Simulation summary

Within r2SCAN+rVV10, a two-dimensional structure of Zr3HfS2Se4Te2 (remark: doubtful: it includes the strain energy of another functional's geometry) is found to have an E_mix (reference: Hf2SSe2Te and Zr2SSe2Te sheets of the same type) of -0.070 meV/atom.